Simulation summary

Bi2CoNi2S2 [C2/m, monoclinic], (001) surface; r2SCAN (remark: on (001), next to Co); ΔE‡_diss from H2(g) (r²SCAN) 1.35 eV; DFT-r2SCAN transition-state energy for bond cleavage in H2 1.35 eV
AlInPd4 [P4/nmm, tetragonal], (001) surface; r2SCAN (remark: on the Pd side of (001), next to Pd); ΔE‡_diss from H2(g) (r²SCAN) 0.28 eV; adsorption energy ΔE_ads of H2 dissociated into neighboring fragments, calculated with r2SCAN -0.26 eV; DFT-r2SCAN transition-state energy for bond cleavage in H2 0.28 eV
Hf6N8Nb [Fm-3m, cubic], (100) surface; r2SCAN (remark: on the Hf2NbN4 side of (100), next to Hf and N); ΔE‡_diss from H2(g) (r²SCAN) 0.3 eV; r2SCAN E_act for H2_ads dissociation 0.47 eV; DFT-r2SCAN transition-state energy for bond cleavage in H2 0.30 eV; adsorption energy ΔE_ads of H2 dissociated into neighboring fragments, calculated with r2SCAN -0.31 eV
FeGa3N3O9Zn8 [P1, triclinic], (010) surface; r2SCAN (remark: on the ZnO side of (010), next to O and Zn); ΔE‡_diss from H2(g) (r²SCAN) 0.07 eV; r2SCAN E_act for H2_ads dissociation 0.22 eV; DFT-r2SCAN transition-state energy for bond cleavage in H2 0.07 eV; adsorption energy ΔE_ads of H2 dissociated into neighboring fragments, calculated with r2SCAN -0.36 eV
AgIrTe4 [P2/m, monoclinic], (100) surface; r2SCAN (remark: on (100), next to Te); ΔE‡_diss from H2(g) (r²SCAN) 0.66 eV; adsorption energy ΔE_ads of H2 dissociated into neighboring fragments, calculated with r2SCAN 0.32 eV; DFT-r2SCAN transition-state energy for bond cleavage in H2 0.66 eV
C3Sc2Tl4Zr2 [R-3m, rhombohedral], (0001) surface; r2SCAN (remark: on (0001), next to Tl); ΔE‡_diss from H2(g) (r²SCAN) 2.11 eV; adsorption energy ΔE_ads of H2 dissociated into neighboring fragments, calculated with r2SCAN 1.48 eV; DFT-r2SCAN transition-state energy for bond cleavage in H2 2.11 eV
CuAu-I AlAs2In, (112) surface; r2SCAN (remark: on (112), nearest to Al and As); ΔE‡_diss from H2(g) (r²SCAN) 0.77 eV; adsorption energy ΔE_ads of H2 dissociated into neighboring fragments, calculated with r2SCAN -0.19 eV; DFT-r2SCAN transition-state energy for bond cleavage in H2 0.77 eV
Au5Be10Rh7 [R-3m, rhombohedral], (0001) surface; r2SCAN (remark: on the Be side of (0001), next to Au and Be); ΔE‡_diss from H2(g) (r²SCAN) 0.61 eV; adsorption energy ΔE_ads of H2 dissociated into neighboring fragments, calculated with r2SCAN 0.11 eV; DFT-r2SCAN transition-state energy for bond cleavage in H2 0.61 eV
F2ORb6Se [R-3, rhombohedral], (10-14) surface; the study of a molecule's splitting in DFT (r²SCAN, on a path from the gas that only a learned potential relaxed) (remark: on (10−14)); ΔE‡_diss from H2(g) (r²SCAN) 0 eV
CaO4Y2 [Pnma, orthorhombic], (001) surface; r2SCAN (remark: on (001), next to Ca and O); ΔE‡_diss from H2(g) (r²SCAN) 0.32 eV; r2SCAN E_act for H2_ads dissociation 0.45 eV; DFT-r2SCAN transition-state energy for bond cleavage in H2 0.32 eV; adsorption energy ΔE_ads of H2 dissociated into neighboring fragments, calculated with r2SCAN 0.06 eV
La6SnTe7 [P2_1, monoclinic], (102) surface; r2SCAN (remark: on (102), with the saddle 0.10 eV below the gas); ΔE‡_diss from H2(g) (r²SCAN) 0 eV
NTi, (100) surface; r2SCAN (remark: on (100), next to N and Ti); ΔE‡_diss from H2(g) (r²SCAN) 0.81 eV; r2SCAN E_act for H2_ads dissociation 0.90 eV; DFT-r2SCAN transition-state energy for bond cleavage in H2 0.81 eV; adsorption energy ΔE_ads of H2 dissociated into neighboring fragments, calculated with r2SCAN 0.74 eV
Sc2HfPb2N2 [P-3m1], (0001) surface; r2SCAN (remark: on (0001), next to Pb); ΔE‡_diss from H2(g) (r²SCAN) 1.52 eV; DFT-r2SCAN transition-state energy for bond cleavage in H2 1.52 eV; adsorption energy ΔE_ads of H2 dissociated into neighboring fragments, calculated with r2SCAN 1.06 eV
BaO2Zn [Cmcm, orthorhombic], (011) surface; r2SCAN (remark: on (011), next to Ba and O); ΔE‡_diss from H2(g) (r²SCAN) 0.21 eV; r2SCAN E_act for H2_ads dissociation 0.32 eV; DFT-r2SCAN transition-state energy for bond cleavage in H2 0.21 eV; adsorption energy ΔE_ads of H2 dissociated into neighboring fragments, calculated with r2SCAN 0.10 eV
RaNiC2 [P4/nmm], (100) surface; r2SCAN (remark: on (100), next to Ni and Ra); ΔE‡_diss from H2(g) (r²SCAN) 0.15 eV
Al5Ba5Sn [P-6m2, hexagonal], (0001) surface; r2SCAN (remark: on the Ba side of (0001), next to Al and Ba); ΔE‡_diss from H2(g) (r²SCAN) 0.3 eV; DFT-r2SCAN transition-state energy for bond cleavage in H2 0.30 eV; adsorption energy ΔE_ads of H2 dissociated into neighboring fragments, calculated with r2SCAN -0.74 eV